DFT results

crystal, symmetry, case, theory, remark, ⁶⁹Ga quadrupole coupling constant [MHz], atomic spin population (Voronoi partitioning) [electrons]
wurtzite gallium nitride, P6_3mc, "Ti_i, charge +1, spin 3/2, about C3v symmetry, nucleus: Ga with 4 N at 1.92 to 1.95 Å, 4.08 Å from the atom with the most spin, mean of 3 alike", DD-PBE0 on HSE06 geometries, the ground state is unsure, 2.66, 0.009
β-Ga2O3, C2/m, "Mn on Ga's site, charge 0, spin 2, on the Ga site with 6 O at a mean 2.00 Å, about C1 symmetry, nucleus: Ga with 4 O at 1.83 to 1.87 Å, 3.28 Å from the atom with the most spin, mean of 2 alike", PBEsol on HSE06 geometries, -, 14.7, 0.004